First-principles data

| Crystal | Symmetry | System | Method | Remark | Surface energy σ [J/m2] |
|---|---|---|---|---|---|
| trigonal Zr₅Y₂Li₂N₈(0001) surface | P3̄m1, trigonal | - | r2SCAN | - | 0.60 |
| rhombohedral Ga₃Ni₄Si(112̄0) surface | R3, rhombohedral | without spin polarization | r2SCAN | - | 1.62 |
| orthorhombic Pd₅Lu₃(100) surface | Cmcm, orthorhombic | - | r²SCAN+rVV10 | - | 1.73 |
| orthorhombic Ga₂CuPN₄(120) surface | Pmn2₁, orthorhombic | - | r2SCAN | - | 1.59 |
| tetragonal Zr₂YN₃(110) surface | I4/mmm, tetragonal | - | r2SCAN | - | 1.34 |
| CaGeO₃ garnet(100) surface | - | - | r2SCAN | - | 2.11 |
| trigonal Os₄Re₄HfScHo₂(011̄2) surface | P3m1, trigonal | - | r2SCAN | - | 2.58 |
| CuNi2S4 | Fd-3m | (110) surface | r2SCAN | - | 0.71 |
| trigonal K₃Cs₄Ge₁₃(011̄1) surface | P3m1, trigonal | - | r2SCAN | - | 0.11 |
| MgSc8(SH)6S10 | C2 | (100) surface | r2SCAN | - | 0.44 |
| cubic GaIn₃Pt₄Nb₄(111) surface | P4̄3m, cubic | - | PBEsol | may be polar | 1.82 |
| orthorhombic AlAg₄Pd₅(151) surface | Cmmm, orthorhombic | - | r2SCAN | - | 1.23 |
| monoclinic AlIn₄As₅(301̄) surface | C2, monoclinic | - | r2SCAN | - | 0.62 |
| Mo2Be3Si | P4332 | (221) surface | r2SCAN | - | 2.67 |
| hexagonal Au₂Y₃TbAs₄(101̄0) surface | P6₃/mmc, hexagonal | - | r2SCAN | - | 1.07 |
| rhombohedral Bi₅Pb₁₅Tl₇O(213̄1) surface | R3m, rhombohedral | - | r²SCAN+rVV10 | - | 0.46 |
| orthorhombic Zr₂MgN₃(102) surface | Pnma, orthorhombic | - | r2SCAN | - | 1.53 |
| cubic perovskite NbKO₃(210) surface | - | - | r2SCAN | - | 1.03 |
| Cs2AgVTe4 | Fddd | (013) surface | r²SCAN+rVV10 | - | 0.24 |
| orthorhombic TaNaO₃(110) surface | Pnma, orthorhombic | - | r2SCAN | - | 1.10 |
| orthorhombic In₃Au₇Pd₈(115) surface | Amm2, orthorhombic | - | r²SCAN+rVV10 | - | 1.61 |
| MnP-type NiSi | Pnma | (011) surface, no spin | PBEsol | - | 1.89 |
| monoclinic V₂Ca₃O₈(310) surface | C2/m, monoclinic | - | r²SCAN+U | - | 0.72 |
| monoclinic Hg₄Ag₂Hf₆N₃(001) surface | C2/m, monoclinic | - | r2SCAN | - | 1.04 |